{"formula": "a-SiO₂ with 1.4 free OH/nm²", "case": "one impact of a neutral 50 eV Ar atom, incident at 30° from the normal, on a line that passes 1.84 Å from O 1.0 Å below the top and 1.53 Å from O 2.8 Å below the top, slab at 0 K, at the moment of the greatest force on the projectile", "xc": "RPBE on r2SCAN geometries", "remark": "not checked against measurements; one trajectory, not a mean; a learned potential made the glass", "E_pot − E_pot(slab at rest, projectile at ∞) [eV]": 19.30}
{"formula": "Cl/Si(100)-(2×1) (two Cl per dimer, one on each atom)", "case": "one impact of a neutral 35 eV Ar atom, incident along the normal, aimed at a point 0.1 Å from the middle of the widest gap between the top atoms, on a line that passes 1.90 Å from Si 1.2 Å below the top and 0.15 Å from Si 2.5 Å below the top, slab at 0 K, at the moment of the greatest force on the projectile", "xc": "r²SCAN", "remark": "not checked against measurements; one trajectory, not a mean", "E_pot − E_pot(slab at rest, projectile at ∞) [eV]": 18.23}
{"formula": "GaN(0001), with three Cl for every four top Ga atoms", "case": "one impact of a neutral 25 eV Ne atom, incident along the normal, on a line that passes 1.42 Å from Cl 1.8 Å above the top and 0.16 Å from Ga 0.1 Å below the top, slab at 0 K, at the moment of the greatest force on the projectile", "xc": "RPBE on r2SCAN geometries", "remark": "not checked against measurements; one trajectory, not a mean", "E_pot − E_pot(slab at rest, projectile at ∞) [eV]": 11.07}
{"formula": "clean (100) surface of tungsten", "case": "one impact of a neutral 8 eV He atom, incident along the normal, on a line that passes 0.77 Å from W at the top and 1.23 Å from W 1.5 Å below the top, slab at 0 K, at the moment of the greatest force on the projectile", "xc": "r²SCAN", "remark": "not checked against measurements; one trajectory, not a mean", "E_pot − E_pot(slab at rest, projectile at ∞) [eV]": 6.01}
{"formula": "adsorbate-free monoclinic HfO₂(1̄11)", "case": "one impact of a neutral 50 eV Ne atom, incident along the normal, aimed at a point 0.1 Å from the highest Hf atom, on a line that passes 1.69 Å from O at the top and 0.10 Å from Hf 0.9 Å below the top, slab at 0 K, at the moment of the greatest force on the projectile", "xc": "PBEsol on r2SCAN geometries", "remark": "not checked against measurements; the pseudopotentials make the closest collision's repulsion too high; one trajectory, not a mean", "E_pot − E_pot(slab at rest, projectile at ∞) [eV]": 44.39}
{"formula": "clean (0001) surface of ruthenium", "case": "one impact of a neutral 15 eV Ar atom, incident along the normal, aimed at a point 0.1 Å from the middle of the widest gap between the top atoms, on a line that passes 1.46 Å from Ru at the top and 1.58 Å from Ru at the top, slab at 0 K, at the moment of the greatest force on the projectile", "xc": "r²SCAN", "remark": "not checked against measurements; one trajectory, not a mean", "E_pot − E_pot(slab at rest, projectile at ∞) [eV]": 10.75}
{"formula": "clean (110) surface of molybdenum", "case": "one impact of a neutral 25 eV Ar atom, incident along the normal, aimed at a point 0.1 Å from the middle of the widest gap between the top atoms, on a line that passes 1.56 Å from Mo at the top and 1.72 Å from Mo at the top, slab at 0 K, at the moment of the greatest force on the projectile", "xc": "PBEsol on r2SCAN geometries", "remark": "not checked against measurements; one trajectory, not a mean", "E_pot − E_pot(slab at rest, projectile at ∞) [eV]": 12.65}
{"formula": "bare Pt(111)", "case": "one impact of a neutral 4 eV Xe atom, incident at 45° from the normal, on a line that passes 1.17 Å from Pt at the top and 1.94 Å from Pt at the top, slab at 0 K, at the moment of the greatest force on the projectile", "xc": "RPBE on r2SCAN geometries", "remark": "not checked against measurements; one trajectory, not a mean", "E_pot − E_pot(slab at rest, projectile at ∞) [eV]": 2.59}
{"formula": "NH₂- and NH-terminated a-Si₃N₄ (rearranged structure)", "case": "one impact of a neutral 25 eV Ar atom, incident along the normal, on a line that passes 1.32 Å from N 3.1 Å below the top and 1.86 Å from N 2.8 Å below the top, slab at 0 K, at the moment of the greatest force on the projectile", "xc": "HSE06 on r2SCAN geometries", "remark": "not checked against measurements; one trajectory, not a mean; a learned potential made the glass", "E_pot − E_pot(slab at rest, projectile at ∞) [eV]": 13.88}
{"formula": "graphite(0001)", "case": "one impact of a neutral 14 eV Ar atom, incident at 60° from the normal, on a line that passes 1.74 Å from C at the top and 1.03 Å from C at the top, slab at 0 K, at the moment of the greatest force on the projectile", "xc": "PBEsol on r2SCAN geometries", "remark": "not checked against measurements; one trajectory, not a mean", "E_pot − E_pot(slab at rest, projectile at ∞) [eV]": 2.29}
{"formula": "clean (111) surface of copper", "case": "one impact of a neutral 35 eV Ar atom, at normal incidence, aiming point 0.1 Å from the highest Cu atom, line of incidence 0.10 Å from surface Cu and 1.36 Å from Cu at a depth of 2.1 Å, substrate at 0 K, when the force on the projectile peaks", "xc": "r2SCAN+rVV10 on r2SCAN geometries", "remark": "not checked against measurements; one trajectory, not a mean", "E_pot − E_pot(slab at rest, projectile at ∞) [eV]": 22.54}
{"formula": "MoS₂ monolayer", "case": "one impact of a neutral 25 eV Ar atom, incident along the normal, aimed at a point 0.1 Å from the highest Mo atom, on a line that passes 1.77 Å from S at the top and 1.80 Å from S at the top, slab at 0 K, at the moment of the greatest force on the projectile", "xc": "PBEsol on r2SCAN geometries", "remark": "not checked against measurements; one trajectory, not a mean", "E_pot − E_pot(slab at rest, projectile at ∞) [eV]": 16.02}
{"formula": "bare Si0.5Ge0.5(100), with buckled dimers (p(2×2))", "case": "one impact of a neutral 25 eV Ar atom, incident along the normal, on a line that passes 0.68 Å from Ge 4.4 Å below the top and 1.25 Å from Si 5.8 Å below the top, slab at 0 K, at the moment of the greatest force on the projectile", "xc": "RPBE on r2SCAN geometries", "remark": "not checked against measurements; one trajectory, not a mean", "E_pot − E_pot(slab at rest, projectile at ∞) [eV]": 18.09}